Calculated properties

4H-SiC (P63mc) with Sb on 1.56% of the C sites (7.6×10²⁰ cm⁻³), periodic array of neutral dopants, site beside 4 Si (hexagonal), at the undoped r2SCAN lattice, site symmetry 3m, no spin-orbit coupling | TASK on r²SCAN geometries (remark: not checked against measurements; another form is close in energy, and other methods may prefer it) | shift on doping of the lowest level into which the conduction band edge splits -0.430 eV | spectral weight of the lowest level into which the conduction band edge splits 25 % | shift on doping of the second-lowest level into which the conduction band edge splits 0.004 eV | spectral weight of the second-lowest level into which the conduction band edge splits 72 %
reaction AsH(OH)(g) + e⁻ → AsH(g) + OH⁺(g) + 2e⁻ | PBE0-D3(BJ)//ωB97X-D3(BJ) (remark: not checked against measurements) | thermochemical threshold energy at 0 K 16.17 eV
the intrinsic stacking fault on (111) in a random zinc-blende Ga0.5Al0.5Sb alloy, without segregation | HSE06 on r²SCAN geometries (remark: the same calculation in r2SCAN missed its lab check) | fault energy 33.3 mJ/m²
monoclinic (P21/c) Hf0.5Zr0.5O2 with Te on 12.5% of the cation sites, stress-free, one quasi-random Hf14Zr14Te4O64 cell | r²SCAN+rVV10 | mean Born effective charge of Te 5.54 e | mean Born effective charge of Hf 5.23 e | mean Born effective charge of Zr 5.34 e | mean Born effective charge of O -2.66 e
first transition state in the aqueous cleavage of the Si-N bond of Si(OH)3-N(SiH3)2 (a cluster model of silicon nitride) by HF with acetic acid, 3 further explicit waters, etchant at 1 mol/L, its parts already together, associative path; at this point: Si-F forms | B3LYP-D4/C-PCM | Si-N distance (bond to the leaving group) 1.719 Å | magnitude of the imaginary frequency 127 cm-1 | Si-F distance (forming bond) 2.281 Å | angle between the forming bond and the bond to the leaving group 81 degrees
S–Mo pair (neutral atoms, isolated), classical trajectories on the repulsive branch of the lowest potential curve found, at the stated c.m. energy | scalar-relativistic CCSD(T) (remark: not checked against measurements; less sure, as one determinant describes the pair poorly) | momentum-transfer cross section (at 100 eV) 3.84 Å² | momentum-transfer cross section (at 300 eV) 2.37 Å² | momentum-transfer cross section (at 1000 eV) 1.18 Å² | momentum-transfer cross section (at 3000 eV) 0.569 Å²
antipolar o-ZrO₂ (201) film (Pbca, freestanding, 5 cation layers thick), orientation given in the axes of a 10.1 × 5.3 × 5.1 Å cell, both faces clean | r²SCAN+rVV10 (remark: not checked against measurements; it may have no barrier to the lower form; only metastable) | polar displacement of the cations relative to the anions in the film's middle (in-plane magnitude) 0.069 Å | polar displacement of the cations relative to the anions in the film's middle (out-of-plane magnitude) 0.009 Å
baddeleyite-type HfO₂, nickel on the hafnium site, ground-state configuration in each charge state | r2SCAN (remark: the supercell may bias an open shell's anisotropy; not checked against measurements) | slope of the formation energy with tensile biaxial strain in the (001) plane (charge -2, Fermi level at the valence band top) -25 meV/% | slope of the formation energy with tensile strain under uniaxial stress along [100] (charge -2, Fermi level at the valence band top) -90 meV/%
bare α-Al2O3(0001), N atom (in C6H18N3Zr; bonded to 2 C and Zr, and to Al of the surface; one of 2 alike) of reacted ZrCp(NMe2)3 (split into C6H18N3Zr (on Al and O) and C5H5 (on Al)), coverage 0.73 per nm² | r²SCAN on r²SCAN+rVV10 geometries (remark: other products may be lower) | Bader charge of N (ground state) -1.45 e | Bader charge of N (with the core hole, counting its charge) -1.30 e | adsorbate's gain of Bader electrons with the core hole (which overstates the charge transfer) 0.18 | range of the initial-state N 1s shifts over the like atoms (highest less lowest) 0.06 eV
reaction of Al(C₂H₅)₃ with CH₃OH to form Al(C₂H₅)₂(CH₃O) and C₂H₆ in the gas phase | ωB97M-V//ωB97X-D3(BJ) (remark: this method missed its lab check on activation energies) | activation enthalpy at 298 K (from separated reactants, singlet path) -24.0 kJ/mol
Cu-decorated Σ5(001) twist GB in fcc-Rh, substitutional (Rh replaced), solute loading 2.77 atoms per nm² | PBEsol + Landauer transport (remark: the same calculation in r2SCAN missed its lab check on pure metals' clean boundaries; may not be converged) | specific resistance added to the clean boundary's 0.047 fΩ m² | specific resistance 0.468 fΩ m² | mean electron reflection probability 52.5 % | Landauer conductance per area 1.121 ×10¹⁵ S/m²
amorphous Si₃N₄ surface with 4.3 NH₂ nm⁻² and 4.3 NH nm⁻², HfCl4 adsorbed on a full inhibitor layer of 1,2-ethanedithiol (bound by ethanedithiol + NH2* → C2H5S2* + NH3; 3.4 per nm²), 1.16 nm² surface unit cell | transition-state theory on ωB97M-V//r²SCAN+rVV10 (remark: not checked against measurements; one patch of a glass that a learned potential made; the reference layer relaxed to a lower form; the slab has a lower form; with estimated vibrations) | Arrhenius activation energy of molecular desorption (250 °C) 1.23 eV | log10 of the rate constant of molecular desorption in s⁻¹ (150 °C) 2.8 | log10 of the rate constant of molecular desorption in s⁻¹ (250 °C) 5.6 | log10 of the rate constant of molecular desorption in s⁻¹ (350 °C) 7.5
conversion of the ring species cyclo[C(CHCH₂)CHCHCHCHCH]* to cyclo[C(CHCH)CHCHCHCHCH]* with release of H* onto Ru(101̄5) | rev-vdW-DF2 (remark: not checked against measurements) | reaction energy (each species adsorbed separately) -0.14 eV
aqueous complexation reaction [Co(H₂O)₆]³⁺ + SO₄²⁻ = [Co(SO₄)(H₂O)₅]⁺ + H₂O, ligand, in any protonation state: sulfate | r²SCAN-D4/SMD//B3LYP-D4 with 12 explicit outer waters (remark: the same calculation in ωB97M-V/SMD missed its lab check; the method's mean absolute error on like measurements is 1.9 log units) | log10 of the binding constant at 25 °C 8.7
aluminum substituted on the hafnium site at the 180° domain wall on (010) in ferroelectric Pca2_1 Hf₀.₅Zr₀.₅O₂, with the tetragonal pattern kept and the polar layers in register, cations ordered in planes that alternate along c, at -2% biaxial strain across the polar axis, charge -1, defect at (0, 0, 0) of the non-polar parent's cell, one defect per 53 Å² of wall, wall moving with oxygen staying in its cation tetrahedron | r²SCAN on r²SCAN+rVV10 geometries (remark: not checked against measurements; the periodic cell distorts the wall's potential step; a lower state, in which the wall leaves or distant rows reverse, isn't counted; corrected for a drift in the clean cell's energy; uncorrected for its images' field, which can attract the wall) | barrier for the wall to step through the defect (easier direction) 0.085 eV | barrier for the wall to step through the defect (harder direction) 0.293 eV
gaseous Sn(tBu)(NMe2), name: (tert-butyl)(dimethylamido)tin | ωB97M-V without VV10//ωB97X-D3(BJ) (remark: not checked against measurements) | mean static electronic polarizability 20.2 Å³
oxygen vacancy (V_O) close to the interface between amorphous SiO₂ and amorphous InGaZnO₄, at a depth of 6.3 Å in amorphous InGaZnO₄ from interface 2 | HSE06 (remark: one site in one model; one charge is only metastable; the glass itself may hold the carrier; an unsure charge correction; a lower structure may be missing; this method missed its lab check) | transition level above valence band of amorphous InGaZnO4 (+2/0) 3.09 eV
thermal ALD of MoSi₂ on Si-terminated tetragonal MoSi₂(112) using MoO₂Br₂ and then Si₂H₆, doses: 10 Pa for 2 s then 100 Pa for 10 s, with 5 s purges | a mean-field microkinetic model on optB88-vdW//rev-vdW-DF2 (worse than guessing on published processes) (remark: this model missed its lab check; some by-products' volatility is assumed; saturation is unsure, as dense layers rebuild the surface; no growth of MoSi2, with solid SiO2 favoured; that may be false, as this functional puts deposition too far uphill) | net Mo growth per cycle (300 °C) 0.00 atoms/nm² | net Si growth per cycle (300 °C) 0.00 atoms/nm² | net Mo growth per cycle (400 °C) 0.00 atoms/nm² | net Si growth per cycle (400 °C) 0.00 atoms/nm²
dissociation of adsorbed SiH₃I into adsorbed SiH₂I and adsorbed H on the Si-terminated (021) surface of C49-TiSi₂ (indexed with a < c < b) | optB88-vdW//rev-vdW-DF2 (remark: the same calculation in rev-vdW-DF2 missed its lab check; it probably has a faster way to split; further bonds break past the saddle) | activation barrier from the adsorbed reactant 0.03 eV | energy of the transition state relative to the gas-phase reactant -0.35 eV
InNi₂Y₂ [Cmmm], r2SCAN-relaxed structure, c < a < b | HSE06 | product ρλ of resistivity and mean free path (constant mean free path, along a) 10.2 ×10⁻¹⁶ Ω m² | product ρλ of resistivity and mean free path (constant mean free path, along b) 30.8 ×10⁻¹⁶ Ω m² | product ρλ of resistivity and mean free path (constant mean free path, along c) 12.4 ×10⁻¹⁶ Ω m² | product ρλ of resistivity and mean free path (constant mean free path, from the conductivity's mean over directions) 14.2 ×10⁻¹⁶ Ω m²
adsorbate-free Si(001)-(2×1) surface whose three outermost layers are germanium, reaction SiHCl3(g) → SiHCl2* + Cl* (dissociative adsorption; the two halves go to the two atoms of one dimer) at whichever two nearby dimer atoms give the lowest path (bare Ge and bare Ge), surface cell area 2.36 nm² | HSE06-D3(BJ)//r²SCAN+rVV10 (remark: r2SCAN+rVV10 missed its lab check on barriers) | activation barrier (from the adsorbed state) 0.42 eV | transition-state energy (relative to the separated reactants) -0.14 eV | reverse barrier 1.71 eV | overall barrier (largest rise from any state to a later one) 0.42 eV
In₂PtBa [Cmcm], r2SCAN-relaxed structure, a < c < b | r2SCAN | mean Fermi velocity 6.34 ×10⁵ m/s
3C-SiC, gadolinium on the silicon site, net charge -1 e | r2SCAN | displacement of Gd from the lattice site 0.00 Å
K–Ag pair (neutral atoms, isolated), lowest electronic state found, unrestricted calculation | scalar-relativistic r²SCAN | net number of unpaired spins (0.25 Å apart) 0.00 | net number of unpaired spins (0.3 Å apart) 0.00 | net number of unpaired spins (0.35 Å apart) 2 | net number of unpaired spins (0.5 Å apart) 2 | net number of unpaired spins (0.6 Å apart) 2 | net number of unpaired spins (0.7 Å apart) 0.00
gaseous AuBr, name: gold monobromide | binary-encounter-Bethe (BEB) theory on Hartree-Fock orbitals with an ωB97M-V threshold (remark: not checked against measurements; its ionization threshold is unsure; Hartree-Fock's electronic state may differ from DFT's) | electron-impact ionization rate coefficient (Maxwellian electrons, kT = 2 eV) 4.4e-16 m³/s | electron-impact ionization rate coefficient (Maxwellian electrons, kT = 3 eV) 3.2e-15 m³/s | electron-impact ionization rate coefficient (Maxwellian electrons, kT = 5 eV) 1.8e-14 m³/s | electron-impact ionization rate coefficient (Maxwellian electrons, kT = 10 eV) 8.3e-14 m³/s
rock salt-type AlN:Er (33.3% of cations), no applied stress, one SQS realization with cell contents Al₃₂Er₁₆N₄₈ | r2SCAN (remark: not checked against measurements) | lattice constant a 4.443 Å
clean Si0.25Ge0.75(001)-2×1, band of the antisymmetric deformation of SiH3 bonded to Si (2 modes per cell) at the reacting site after the step SiH4(g) → SiH3* + H* (at the two atoms of one dimer (bare Si and bare Si)), 2.5 nm² supercell | PBEsol (remark: not checked against measurements; the product may have lower forms; rough, from few k-points) | infrared intensity (per cell, summed over both in-plane directions) 110 km/mol
N on O's site in amorphous InGaZnO4, mean over 3 sites with 2 In + 1 Ga + 1 Zn around the replaced O | HSE06 (remark: a learned potential made the glass; not checked against measurements, and a related check on crystals missed) | reaction energy of filling the O vacancy (negative if favourable) (from ½N2, charge 0 when empty and -1 when filled, Fermi level at the conduction band minimum) 0.25 eV | reaction energy of filling the O vacancy (negative if favourable) (from ½N2, charge +2 when empty and -1 when filled, Fermi level at the conduction band minimum) 0.07 eV
AlNi [Pm3̄m], under uniaxial tension along [110], all other stress components relaxed | r2SCAN (remark: past the first instability in r2SCAN) | true tensile stress (at 10% tensile strain) 19.7 GPa | true tensile stress (at 12.5% tensile strain) 22.9 GPa | true tensile stress (at 15% tensile strain) 25.4 GPa | true tensile stress (at 17.5% tensile strain) 27.1 GPa | true tensile stress (at 20% tensile strain) 28.1 GPa | true tensile stress (at 22.5% tensile strain) 28.3 GPa
a shorted capacitor of tetragonal (P4mm) PbTiO3 (001) between Pt(001) electrodes, 17 cation planes thick, ending in PbO, fcc Pt strained to fit the film, abrupt single-domain model, with Sr in place of all the outermost cations at its top interface, polarized toward the top interface, planes counted from the interface that the polarization points away from | r²SCAN+rVV10 (remark: not checked against measurements) | out-of-plane polar cation-anion offset in cation plane 7 0.30 Å | out-of-plane polar cation-anion offset in cation plane 8 0.24 Å | out-of-plane polar cation-anion offset in cation plane 9 0.30 Å | out-of-plane polar cation-anion offset in cation plane 10 0.24 Å | out-of-plane polar cation-anion offset in cation plane 11 0.30 Å | out-of-plane polar cation-anion offset in cation plane 12 0.24 Å
wurtzite AlN with Zn on 12.5% of the cation sites and Ti on 12.5% of the cation sites, stress-free, one quasi-random Al36Zn6Ti6N48 cell | PBEsol (remark: not checked against measurements) | lattice constant a 3.159 Å | lattice constant c 5.005 Å
reaction Co(O)H(g) → CoH(g) + O(g) | ωB97M-V//ωB97X-D3(BJ) (remark: not checked against measurements; unsure, as CCSD(T) disagrees) | bond dissociation energy at 0 K 3.65 eV